According to HSE06, Sb on Ge's site in CuAlGeS4 (I-4) has a (1+/0) level relative to the valence band maximum of 1.44 eV, a (1+/0) level's depth below the conduction band minimum of 1.53 eV, a (0/1-) level relative to the valence band maximum of 1.72 eV and a (0/1-) level's depth below the conduction band minimum of 1.25 eV.
At the r2SCAN+rVV10 with HSE06 band edges level, an interstitial hydrogen atom in Mg₃Te₂Se (Cc) shows a (1+/1-) level relative to the valence band maximum of 1.41 eV and a (1+/1-) level's depth below the conduction band minimum of 1.80 eV.
At the HSE06 level, cadmium-site indium in Ag₂CdSiTeSe₃ (Cm) shows a (1+/0) level relative to the valence band maximum of 1.19 eV and a (1+/0) level's depth below the conduction band minimum of 0.02 eV.
At the HSE06 level, oxygen-site nitrogen in BaY₂Si₂O₇F₂ (P1̄) (2i Wyckoff site with reduced coordinates (0.32, 0.07, 0.35)) shows a (1+/0) level relative to the valence band maximum of 1.56 eV, a (1+/0) level's depth below the conduction band minimum of 5.37 eV, a (0/1-) level relative to the valence band maximum of 2.13 eV and a (0/1-) level's depth below the conduction band minimum of 4.80 eV.